Crystal; Method; Distance to the nearest Ir atom (at the easiest hop's saddle) [Å]; Height above the clean surface's outermost atom (at the easiest hop's saddle) [Å]; Bader charge (at the easiest hop's saddle) [e]; Magnitude of its Hirshfeld spin moment (at the easiest hop's saddle) [μB]
single Pt atom adsorbed on Ir(111) at a biaxial strain of −3%; r2SCAN+rVV10; 2.50; 2.10; -0.13; 0.00